First-principles data

compound & space group & functional & calculated E_gap [eV] \\
\hline
Ir₂Mg₈Pd & Immm & DFT (r2SCAN) & 0.00 \\
CsF₆Ni₂ & Fd-3m & hybrid DFT (HSE06) & 0.00 \\
LiPRb₂S₄ & P-1 & r²SCAN+rVV10 & 3.30 \\
InPb₂S₆U & R3 & hybrid DFT (HSE06) & 1.96 \\
Na3BiO(OH)4·2H2O & P-1 & hybrid DFT (HSE06) & 5.41 \\
Gd4Ni13C4 & Cmmm & DFT (r2SCAN) & 0.00 \\
BaPtF6 & R-3m & hybrid DFT (HSE06) & 4.80 \\
BaSr7Mo8O24 & P2 & hybrid DFT (HSE06) & 1.13 \\
La₂Se₅ & Cmcm & r²SCAN+rVV10 & 0.00 \\
CaMgO₆Pu & P-31c & DFT (r2SCAN) & 0.54 \\
Mo₂S₂Se₄W & P3m1 & hybrid DFT (HSE06) & 1.18 \\
Ac₃N₅S₂Ta₂ & I4/mmm & DFT (r2SCAN) & 0.63 \\
C₂EuN₂O₂ & R3c & hybrid DFT (HSE06) & 2.17 \\
Ba₂CaCuF₁₄Mo₂ & C2/c & hybrid DFT (HSE06) & 2.40 \\
Hf₃MgN₆Sc₂ & C2/m & DFT (r2SCAN) & 0.00 \\
Ge₂La₃Sc & Immm & DFT (r2SCAN) & 0.00 \\
C₄₂H₁₈F₈O₄ & P-1 & hybrid DFT (HSE06) & 1.64 \\
VBr₂·2H₂O & C2/m & hybrid DFT (HSE06) & 3.93 \\
C8H15ClFNO4 & P-1 & hybrid DFT (HSE06) & 6.25 \\
AuHRb₂ & Cmcm & hybrid DFT (HSE06) & 0.57 \\
Br₂NbSe₂ & C2/m & hybrid DFT (HSE06) & 1.73 \\
Mn₂Se₄V & C2/m & hybrid DFT (HSE06) & 0.00 \\
Cs2NaRuCl6 & P-3m1 & hybrid DFT (HSE06) & 2.12 \\
AlVW₂ & Ama2 & DFT (r2SCAN) & 0.00 \\